DFT results

- MnPdGe2 (C2/m): DFT (r2SCAN) (remark: the magnetic order is undecided) largest atomic magnetic moment 3.45 μ_B, volume magnetization μ0M 0.58 T, unsigned degree of spin polarisation at EF 7 %
- Cu3ZnO4 (P-1): DFT (r2SCAN) largest atomic magnetic moment 0.60 μ_B, volume magnetization μ0M 0.00 T, energy advantage of parallel spin alignment over the best alternative arrangement -51 meV per magnetic atom
- Hf2VN4 (C2/m): DFT (r2SCAN) largest atomic magnetic moment 0.50 μ_B, volume magnetization μ0M 0.00 T, energy advantage of parallel spin alignment over the best alternative arrangement -16 meV per magnetic atom
- Ni3GeO5 (C2/m): r2SCAN+U largest atomic magnetic moment 1.68 μ_B, volume magnetization μ0M 0.00 T, energy advantage of parallel spin alignment over the best alternative arrangement -71 meV per magnetic atom
- Mn3CdN (Pm-3m): DFT (r2SCAN) (remark: the magnetic order is undecided) largest atomic magnetic moment 3.19 μ_B, volume magnetization μ0M 1.83 T, unsigned degree of spin polarisation at EF 52 %, energy advantage of parallel spin alignment over the best alternative arrangement 4 meV per magnetic atom
- CrNiSi2 (Pnnm): DFT (r2SCAN) largest atomic magnetic moment 2.72 μ_B, volume magnetization μ0M 0.00 T, unsigned degree of spin polarisation at EF 0.00 %, energy advantage of parallel spin alignment over the best alternative arrangement -70 meV per magnetic atom
- YFeSc2O6 (P21): r2SCAN+U largest atomic magnetic moment 3.99 μ_B, volume magnetization μ0M 0.00 T, energy advantage of parallel spin alignment over the best alternative arrangement -4 meV per magnetic atom
- CuMnSbO4F2 (Pna21): r2SCAN+U largest atomic magnetic moment 3.42 μ_B, volume magnetization μ0M 0.00 T, energy advantage of parallel spin alignment over the best alternative arrangement -1 meV per magnetic atom
- V2SiO6 (P42/mnm): r2SCAN+U largest atomic magnetic moment 0.80 μ_B, volume magnetization μ0M 0.00 T, energy advantage of parallel spin alignment over the best alternative arrangement -32 meV per magnetic atom
- LaHfFe2 (P2/m): DFT (r2SCAN) largest atomic magnetic moment 2.58 μ_B, unsigned degree of spin polarisation at EF 4 %
- Zr3CoZn (Pmc21): DFT (r2SCAN) largest atomic magnetic moment 1.08 μ_B, volume magnetization μ0M 0.00 T, unsigned degree of spin polarisation at EF 0.00 %, energy advantage of parallel spin alignment over the best alternative arrangement -36 meV per magnetic atom
- LiV4OF15 (Amm2): r2SCAN+U+rVV10 largest atomic magnetic moment 0.76 μ_B, volume magnetization μ0M 0.00 T, energy advantage of parallel spin alignment over the best alternative arrangement -47 meV per magnetic atom
- Sr9LaNi5O20 (I4): r2SCAN+U largest atomic magnetic moment 0.90 μ_B, volume magnetization μ0M 0.03 T, unsigned degree of spin polarisation at EF 100 %, energy advantage of parallel spin alignment over the best alternative arrangement 5 meV per magnetic atom
- Cr(CO2)(C2O4) (Cmcm): r2SCAN+U+rVV10 largest atomic magnetic moment 3.00 μ_B, volume magnetization μ0M 0.00 T, energy advantage of parallel spin alignment over the best alternative arrangement -25 meV per magnetic atom
- AlCO4 (P-3): r2SCAN+rVV10 (remark: the magnetic order is undecided) largest atomic magnetic moment 0.57 μ_B, volume magnetization μ0M 0.07 T, energy advantage of parallel spin alignment over the best alternative arrangement 0.0 meV per magnetic atom
- Cs2TlMnBr3Cl3 (I4/mmm): r2SCAN+rVV10 largest atomic magnetic moment 4.23 μ_B, volume magnetization μ0M 0.00 T, energy advantage of parallel spin alignment over the best alternative arrangement -41 meV per magnetic atom
- beta'-Mo9O26: r2SCAN+U (remark: the magnetic order is undecided) largest atomic magnetic moment 0.20 μ_B, volume magnetization μ0M 0.00 T, energy advantage of parallel spin alignment over the best alternative arrangement 0.0 meV per magnetic atom
- Tl2ScTiTe4 (P2/m): DFT (r2SCAN) (remark: the magnetic order is undecided) largest atomic magnetic moment 0.90 μ_B, volume magnetization μ0M 0.05 T, unsigned degree of spin polarisation at EF 70 %, energy advantage of parallel spin alignment over the best alternative arrangement -1 meV per magnetic atom
- SrPbLa2Ni2Ru2O12 (P-1): DFT (r2SCAN) (remark: the magnetic order is undecided) largest atomic magnetic moment 1.63 μ_B, volume magnetization μ0M 0.00 T, energy advantage of parallel spin alignment over the best alternative arrangement -22.5 meV per magnetic atom
- Na4Fe3AlO8 (P1): r2SCAN+U largest atomic magnetic moment 3.75 μ_B, volume magnetization μ0M 0.00 T, energy advantage of parallel spin alignment over the best alternative arrangement -191 meV per magnetic atom
- Ca3Co2O5 (P2/m): r2SCAN+U largest atomic magnetic moment 2.44 μ_B, volume magnetization μ0M 0.00 T, energy advantage of parallel spin alignment over the best alternative arrangement -37 meV per magnetic atom
- MnGa (I41/amd): DFT (r2SCAN) largest atomic magnetic moment 3.31 μ_B, volume magnetization μ0M 1.29 T, unsigned degree of spin polarisation at EF 35 %, energy advantage of parallel spin alignment over the best alternative arrangement 46.9 meV per magnetic atom [experiment: MnGa (L1_0, P4/mmm): saturation magnetisation = 0.78 T]
- Rh3F4 (Pm-3n): DFT (r2SCAN) (remark: the magnetic order is undecided) largest atomic magnetic moment 0.32 μ_B, volume magnetization μ0M 0.00 T, unsigned degree of spin polarisation at EF 0.00 %, energy advantage of parallel spin alignment over the best alternative arrangement -2 meV per magnetic atom
- Ba5NiO2 (P-3m1): DFT (r2SCAN) (remark: the magnetic order is undecided) largest atomic magnetic moment 0.39 μ_B, volume magnetization μ0M 0.00 T, unsigned degree of spin polarisation at EF 61 %
- Fe2TiO5 (Cc): r2SCAN+U largest atomic magnetic moment 3.97 μ_B, volume magnetization μ0M 0.00 T, energy advantage of parallel spin alignment over the best alternative arrangement -143 meV per magnetic atom
- TiNb2O5 (R-3): r2SCAN+U (remark: the magnetic order is undecided) largest atomic magnetic moment 0.10 μ_B, volume magnetization μ0M 0.02 T
- ScNbF7 (P21): HSE06+D3 (remark: the magnetic order is undecided) largest atomic magnetic moment 0.53 μ_B, volume magnetization μ0M 0.10 T, energy advantage of parallel spin alignment over the best alternative arrangement 0.0 meV per magnetic atom
- Ti4Mn3Al (P4/mmm): DFT (r2SCAN) (remark: the magnetic order is undecided) largest atomic magnetic moment 2.90 μ_B, volume magnetization μ0M 0.16 T, unsigned degree of spin polarisation at EF 49 %, energy advantage of parallel spin alignment over the best alternative arrangement 3 meV per magnetic atom
- Li5NiO4 (Pmmn): r2SCAN+U largest atomic magnetic moment 1.88 μ_B, volume magnetization μ0M 0.00 T, energy advantage of parallel spin alignment over the best alternative arrangement -3 meV per magnetic atom
- Nb2S5 (R-3m): r2SCAN+rVV10 (remark: the magnetic order is undecided) largest atomic magnetic moment 0.49 μ_B, volume magnetization μ0M 0.00 T, unsigned degree of spin polarisation at EF 0.00 %, energy advantage of parallel spin alignment over the best alternative arrangement -1 meV per magnetic atom
- CoNiSn (P63/mmc): DFT (r2SCAN) largest atomic magnetic moment 1.66 μ_B, volume magnetization μ0M 0.00 T, unsigned degree of spin polarisation at EF 0.00 %, energy advantage of parallel spin alignment over the best alternative arrangement -54 meV per magnetic atom
- Al2V3SiO8 (Amm2): r2SCAN+U largest atomic magnetic moment 2.15 μ_B, volume magnetization μ0M 0.00 T, energy advantage of parallel spin alignment over the best alternative arrangement -305 meV per magnetic atom